Calculated properties

Crystal	Space group	measured	Theory	B_0 [GPa]
Dy2CrO6	C2/c	-	DFT-r2SCAN	132
Mg2Zr6N9	C2/m	-	DFT-r2SCAN	203
cubic zirconium(IV) oxide	Fm-3m	ZrO2 (cubic, Fm-3m): bulk modulus 239 GPa (film, nanostructure, nanocrystalline, 5-10 nm grains, stabilizer-free, derived from indentation, nanoindentation)	DFT-r2SCAN	257
NaAgAu2Ti2O6	C2	-	DFT-r2SCAN	132
BiBeSiBO6	Pca21	-	r²SCAN+rVV10	80
CsIr2As2	I4/mmm	-	DFT-r2SCAN	60
Al5C3N	P6_3/mmc	-	DFT-r2SCAN	180
BiCuS2	Pnma	-	r²SCAN+rVV10	61
PdRuO4	P2/m	-	DFT-r2SCAN	222
Sr2PdO3	Pmm2	-	r²SCAN+rVV10	109
MgIn2SiP4	Pc	-	r²SCAN+rVV10	74
TiFeSb	P4_2/mmc	-	DFT-r2SCAN	94
Mg11V10O21	Cm	-	DFT-r2SCAN	178
Sr4Ca6(O2)(PO4)6	P-1	-	DFT-r2SCAN	89
Ca3InO	Pm-3m	-	DFT-r2SCAN	54
Pt4CuAg2Au5	Amm2	-	DFT-r2SCAN	177
Li3InO3	P1	-	r²SCAN+rVV10	110
TiIr2Zn	Fm-3m	-	DFT-r2SCAN	250
TiVC2	R-3m	-	r²SCAN+rVV10	297
Pb2AlNbO6	Fm-3m	-	DFT-r2SCAN	189
AgCuCdGaS4	I-4	-	DFT-r2SCAN	68
MnCu4Sn	F-43m	-	DFT-r2SCAN	127
CaCoPt5Sb	P4/mmm	-	DFT-r2SCAN	166
Y2NS	R-3m	-	DFT-r2SCAN	126